Calculated properties

At the DFT (r2SCAN) level, an O atom (bonded to 1 In, 1 Ga and 1 Zn; 3.80 Å from the defect) at an O vacancy holding two H (charge +2; as one H on metal and a hydroxyl; the missing O was bonded to 1 In and 3 Zn; nearest metals Zn at 1.9 Å, In at 1.9 Å, Zn at 2.0 Å, Zn at 3.1 Å and Zn at 3.2 Å) in low-density non-crystalline InGaZnO₄ (mass density 4.75 g/cm³) (remark: not checked against measurements; a learned potential made the glass; without the cell's charged background, about 0.2 eV higher per unit of positive charge; with the core hole its sign may differ) shows an initial-state O 1s binding-energy shift (relative to its element's mean in the defect-free film) of 0.37 eV and an initial-state O 1s binding-energy shift (relative to the same atom without the defect) of -0.11 eV.